{"compound": "reaction [TaCl(OH)4(H2O)] + Cl⁻ + H⁺ ⇌ [TaCl2(OH)3(H2O)] + H2O in aqueous solution", "method": "PBE0-D3(BJ)/SMD//B3LYP-D4 with no outer waters and a literature proton hydration energy", "remark": "not checked against measurements, and ωB97M-V/SMD's mean absolute error on binding constants is 8.1 log units", "common logarithm of the reaction equilibrium constant at 25 °C": 5.8}
{"compound": "[GeF5(OH)]²⁻ + HF ⇌ [GeF6]²⁻ + H2O in water", "method": "ωB97M-V/SMD//B3LYP-D4 with 12 explicit outer waters", "remark": "not checked against measurements, and ωB97M-V/SMD's mean absolute error on binding constants is 1.8 log units", "common logarithm of the reaction equilibrium constant at 25 °C": 4.6, "standard Gibbs energy of reaction (ΔrG°) at 25 °C [kJ/mol]": -26.4}
{"compound": "aqueous equilibrium [TeCl3(OH)(H2O)] + Cl⁻ + H⁺ ⇌ [TeCl4(H2O)2]", "method": "ωB97M-V/SMD//B3LYP-D4 with 12 explicit outer waters", "remark": "not checked against measurements, and ωB97M-V/SMD's mean absolute error on binding constants is 1.8 log units", "common logarithm of the reaction equilibrium constant at 25 °C": -10.4, "standard Gibbs energy of reaction (ΔrG°) at 25 °C [kJ/mol]": 59.4}
{"compound": "the aqueous equilibrium [WOCl(OH)2(H2O)2] + Cl⁻ + H⁺ ⇌ [WOCl2(OH)(H2O)2] + H2O", "method": "PBE0-D3(BJ)/SMD//B3LYP-D4 with 12 explicit outer waters", "remark": "not checked against measurements, and ωB97M-V/SMD's mean absolute error on binding constants is 1.8 log units", "common logarithm of the reaction equilibrium constant at 25 °C": 1.7}
{"compound": "the aqueous equilibrium [B(OH)3] + C6H6O2 ⇌ [B(C6H5O2)(OH)2] + H2O", "system": "ligand, in any protonation state: catecholate", "method": "ωB97M-V/C-PCM//B3LYP-D4 with no outer waters", "remark": "not checked against measurements, and ωB97M-V/SMD's mean absolute error on binding constants is 8.1 log units", "common logarithm of the reaction equilibrium constant at 25 °C": -4.2}
{"compound": "reaction of [MoO2(OH)2(H2O)] with C7H6O3 in water to give [MoO2(C7H5O3)(OH)(H2O)] and H2O", "system": "ligand, in any protonation state: salicylate", "method": "r2SCAN-D4/SMD//B3LYP-D4 with no outer waters", "remark": "not checked against measurements, and ωB97M-V/SMD's mean absolute error on binding constants is 8.1 log units", "common logarithm of the reaction equilibrium constant at 25 °C": 0.8}
{"compound": "aqueous equilibrium [Sb(OH)4]⁻ + C6H6O2 ⇌ [Sb(C6H4O2)(OH)2]⁻ + 2 H2O", "system": "ligand, in any protonation state: catecholate", "method": "r2SCAN-D4/SMD//B3LYP-D4 with no outer waters", "remark": "not checked against measurements, and ωB97M-V/SMD's mean absolute error on binding constants is 8.1 log units", "common logarithm of the reaction equilibrium constant at 25 °C": 10.2}
{"compound": "the aqueous equilibrium [B(OH)3] + C4H6O6 ⇌ [B(C4H4O6)(OH)] + 2 H2O", "system": "ligand, in any protonation state: L-tartrate", "method": "PBE0-D3(BJ)/SMD//B3LYP-D4 with no outer waters", "remark": "not checked against measurements, and ωB97M-V/SMD's mean absolute error on binding constants is 8.1 log units", "common logarithm of the reaction equilibrium constant at 25 °C": -3.1}
{"compound": "aqueous ligand substitution [B(OH)4]⁻ + C2H4O2 → [B(C2H3O2)(OH)3]⁻ + H2O", "system": "ligand, in any protonation state: acetate", "method": "PBE0-D3(BJ)/SMD//B3LYP-D4 with 12 explicit outer waters", "remark": "not checked against measurements, and ωB97M-V/SMD's mean absolute error on binding constants is 1.8 log units", "common logarithm of the reaction equilibrium constant at 25 °C": 0.7}
{"compound": "aqueous ligand substitution [TeO(OH)5]⁻ + H2O2 → [TeO(HO2)(OH)4]⁻ + H2O", "system": "ligand, in any protonation state: peroxide", "method": "ωB97M-V/SMD//B3LYP-D4 with 12 explicit outer waters", "remark": "not checked against measurements, and ωB97M-V/SMD's mean absolute error on binding constants is 1.8 log units", "common logarithm of the reaction equilibrium constant at 25 °C": -1.5, "standard Gibbs energy of reaction (ΔrG°) at 25 °C [kJ/mol]": 8.3}
{"compound": "[WO2F2(OH)2]²⁻ + HF ⇌ [WO2F3(OH)]²⁻ + H2O in water", "method": "PBE0-D3(BJ)/SMD//B3LYP-D4 with 12 explicit outer waters", "remark": "not checked against measurements, and ωB97M-V/SMD's mean absolute error on binding constants is 1.8 log units; a structure keeps a stray imaginary mode", "common logarithm of the reaction equilibrium constant at 25 °C": 3.3}
{"compound": "aqueous equilibrium [NbO(OH)4(H2O)]⁻ + C2H2O4 ⇌ [NbO(C2O4)(OH)2(H2O)]⁻ + 2 H2O", "system": "ligand, in any protonation state: oxalate", "method": "ωB97M-V/C-PCM//B3LYP-D4 with no outer waters", "remark": "not checked against measurements, and ωB97M-V/SMD's mean absolute error on binding constants is 8.1 log units", "common logarithm of the reaction equilibrium constant at 25 °C": 19.7}
{"compound": "reaction of [Ti(OH)4(H2O)2] with H3PO4 in water to give [TiO(HPO4)(H2O)4] and H2O", "system": "ligand, in any protonation state: phosphate", "method": "r2SCAN-D4/SMD//B3LYP-D4 with no outer waters", "remark": "not checked against measurements, and ωB97M-V/SMD's mean absolute error on binding constants is 8.1 log units", "common logarithm of the reaction equilibrium constant at 25 °C": 5.6}
{"compound": "the aqueous equilibrium [MoOF3(HF)(H2O)] + HF ⇌ [MoF5(H2O)] + H2O", "method": "LC-ωPBE-D3(BJ)/SMD//B3LYP-D4 with no outer waters", "remark": "not checked against measurements, and ωB97M-V/SMD's mean absolute error on binding constants is 8.1 log units", "common logarithm of the reaction equilibrium constant at 25 °C": -4.8}
{"compound": "[TiO(C2O4)(OH)2]²⁻ + C2H2O4 ⇌ [Ti(C2O4)2(OH)2]²⁻ + H2O in water", "system": "ligand, in any protonation state: oxalate", "method": "ωB97M-V/SMD//B3LYP-D4 with 12 explicit outer waters", "remark": "not checked against measurements, and ωB97M-V/SMD's mean absolute error on binding constants is 1.8 log units", "common logarithm of the reaction equilibrium constant at 25 °C": 13.5, "standard Gibbs energy of reaction (ΔrG°) at 25 °C [kJ/mol]": -77.2}
{"compound": "aqueous ligand substitution [AsO2(HO2)(OH)]⁻ + H2O2 → [AsO2(HO2)2]⁻ + H2O", "system": "ligand, in any protonation state: peroxide", "method": "LC-ωPBE-D3(BJ)/SMD//B3LYP-D4 with no outer waters", "remark": "not checked against measurements, and ωB97M-V/SMD's mean absolute error on binding constants is 8.1 log units", "common logarithm of the reaction equilibrium constant at 25 °C": -4.0}